Calculated properties

- N-modified Cu(110) (5.6 N nm⁻² added to the bare surface), recoil ejection of N from the surface, kick along the outward normal to the N atom, which has 4 N-Cu bonds to the surface and is outermost, 0.72 nm² cell at 0 K: r2SCAN molecular dynamics (remark: this method missed its lab check on differences between elements' cohesive energies; from the kinematics of one elastic head-on hit from behind, so not a sputtering threshold) minimum He ion energy to give the threshold recoil 8.09 eV, minimum Ne ion energy to give the threshold recoil 5.79 eV, minimum Ar ion energy to give the threshold recoil 7.28 eV, minimum Kr ion energy to give the threshold recoil 11.4 eV, minimum Xe ion energy to give the threshold recoil 16.1 eV, minimum electron energy to give the threshold recoil 34.6 keV
- GaN(0001) with 0.75 ML Cl (three per four top-layer Ga atoms), recoil ejection of Cl from the surface, kick along the outward normal to the Cl atom, which has 2 Cl-Ga bonds to the surface and lies 0.24 Å below the highest atom, 1.05 nm² cell at 0 K: r2SCAN molecular dynamics (remark: not checked against measurements; the fragment may still share charge with the slab where its flight was stopped; from the kinematics of one elastic head-on hit from behind, so not a sputtering threshold) minimum He ion energy to give the threshold recoil 12.8 eV, minimum Ne ion energy to give the threshold recoil 5.04 eV, minimum Ar ion energy to give the threshold recoil 4.68 eV, minimum Kr ion energy to give the threshold recoil 5.58 eV, minimum Xe ion energy to give the threshold recoil 6.96 eV, minimum electron energy to give the threshold recoil 70.5 keV
- HCl-modified a-InGaZnO₄ (1.7 HCl per nm² added to the bare surface), recoil ejection of Cl from the surface, kick along the outward normal to the Cl atom, which has 1 Cl-Ga bond to the surface and lies 0.61 Å below the highest atom, 1.16 nm² cell at 0 K: r2SCAN molecular dynamics (remark: not checked against measurements; a learned potential made the glass; from the kinematics of one elastic head-on hit from behind, so not a sputtering threshold) minimum He ion energy to give the threshold recoil 14.0 eV, minimum Ne ion energy to give the threshold recoil 5.50 eV, minimum Ar ion energy to give the threshold recoil 5.11 eV, minimum Kr ion energy to give the threshold recoil 6.09 eV, minimum Xe ion energy to give the threshold recoil 7.60 eV, minimum electron energy to give the threshold recoil 76.5 keV
- 1L MoS₂ + 2.9 Cl nm⁻², recoil ejection of Cl from the surface, kick along the outward normal to the Cl atom, which has 1 Cl-Mo bond to the surface and is outermost, 1.40 nm² cell at 0 K: r2SCAN molecular dynamics (remark: not checked against measurements; from the kinematics of one elastic head-on hit from behind, so not a sputtering threshold) minimum He ion energy to give the threshold recoil 9.10 eV, minimum Ne ion energy to give the threshold recoil 3.59 eV, minimum Ar ion energy to give the threshold recoil 3.33 eV, minimum Kr ion energy to give the threshold recoil 3.97 eV, minimum Xe ion energy to give the threshold recoil 4.95 eV, minimum electron energy to give the threshold recoil 51.0 keV
- initially clean Si(100)-p(2×2) (asymmetric dimers) with 6.8 HCl/nm² added, recoil ejection of H from the surface, kick along the outward normal to the H atom, which has 1 H-Si bond to the surface and lies 1.87 Å below the highest atom, 1.18 nm² cell at 0 K: r2SCAN molecular dynamics (remark: this method missed its lab check on differences between elements' cohesive energies; from the kinematics of one elastic head-on hit from behind, so not a sputtering threshold) minimum He ion energy to give the threshold recoil 5.90 eV, minimum Ne ion energy to give the threshold recoil 20.9 eV, minimum Ar ion energy to give the threshold recoil 39.5 eV, minimum Kr ion energy to give the threshold recoil 80.7 eV, minimum Xe ion energy to give the threshold recoil 125 eV, minimum electron energy to give the threshold recoil 1.74 keV
- O-modified Al(111) (3.6 O nm⁻² added to the bare surface), recoil ejection of Al from the surface, kick along the outward normal to the Al atom, which has 6 Al-Al and 2 Al-O bonds to the surface and lies 0.61 Å below the highest atom, 0.83 nm² cell at 0 K: r2SCAN molecular dynamics (remark: this method missed its lab check on differences between elements' cohesive energies; from the kinematics of one elastic head-on hit from behind, so not a sputtering threshold) minimum He ion energy to give the threshold recoil 14.8 eV, minimum Ne ion energy to give the threshold recoil 6.81 eV, minimum Ar ion energy to give the threshold recoil 6.92 eV, minimum Kr ion energy to give the threshold recoil 9.04 eV, minimum Xe ion energy to give the threshold recoil 11.8 eV, minimum electron energy to give the threshold recoil 76.3 keV
- monoclinic HfO₂(-111):S (6.9 S per nm² in place of O, initially bare), recoil ejection of Hf from the surface, kick along the outward normal to the Hf atom, which has 5 Hf-S bonds to the surface and lies 1.21 Å below the highest atom, 1.31 nm² cell at 0 K: r2SCAN molecular dynamics (remark: not checked against measurements; it passes close to another atom; from the kinematics of one elastic head-on hit from behind, so not a sputtering threshold) minimum He ion energy to give the threshold recoil 183 eV, minimum Ne ion energy to give the threshold recoil 42.9 eV, minimum Ar ion energy to give the threshold recoil 26.2 eV, minimum Kr ion energy to give the threshold recoil 18.0 eV, minimum Xe ion energy to give the threshold recoil 16.0 eV, minimum electron energy to give the threshold recoil 740 keV
- restructured form of amorphous Al₂O₃ with OH, subsequently with OH swapped for Br at 0.9/nm², recoil ejection of Br from the surface, kick along the outward normal to the Br atom, which has 1 Br-Al bond to the surface and lies 0.55 Å below the highest atom, 1.11 nm² cell at 0 K: r2SCAN molecular dynamics (remark: not checked against measurements; the fragment may still share charge with the slab where its flight was stopped; a learned potential made the glass; from the kinematics of one elastic head-on hit from behind, so not a sputtering threshold) minimum He ion energy to give the threshold recoil 38.3 eV, minimum Ne ion energy to give the threshold recoil 10.8 eV, minimum Ar ion energy to give the threshold recoil 7.83 eV, minimum Kr ion energy to give the threshold recoil 6.96 eV, minimum Xe ion energy to give the threshold recoil 7.40 eV, minimum electron energy to give the threshold recoil 210 keV